- PKU-5 (Al4B6O15): r²SCAN calculated band-gap energy 6.59 eV
- cubic Fe2Mn2O7 in No. 227: r²SCAN calculated band-gap energy 1.24 eV
- cubic perovskite sodium antimonate: r2SCANh calculated band-gap energy 1.38 eV; vs measured: NaSbO3 (ilmenite, R-3): band gap = 3.6 eV
- monoclinic PtSe4Y2 in No. 11: r2SCAN+rVV10 calculated band-gap energy 0.41 eV
- triclinic Ag3GeInO5 in No. 2: r²SCAN calculated band-gap energy 0.49 eV
- orthorhombic tribarium diantimonide (Ba3Sb2) in No. 62: DD-r2SCANH with spin-orbit coupling calculated band-gap energy 1.14 eV
- MnFeO2(OH) in Pna21: r2SCAN+U+rVV10 calculated band-gap energy 1.35 eV
- monoclinic HfLu2MgO6 in No. 14: r2SCANh calculated band-gap energy 4.27 eV